DFT results

Q: What does r2SCAN give for a Si dangling bond (backed by two Si and one Ge, a model of the Pb1 centre) with added H near the interface of SiO2 on Si0.5Ge0.5(001) pseudomorphic to Si (at a depth of 1.0 Å in the Si0.5Ge0.5 from interface 1) (remark: one site in one model; this method missed its lab check)?
A: The Si–H bond length in charge state 0 is 1.474 angstrom, the harmonic Si–H stretching wavenumber in charge state 0 is 2289 cm⁻¹, the anharmonic Si–H stretch-mode frequency at charge state 0 is 2229 cm⁻¹, the harmonic Si-D stretch wavenumber at charge state 0 is 1647 cm⁻¹ and the ν_anh(Si-D), charge 0 is 1616 cm⁻¹.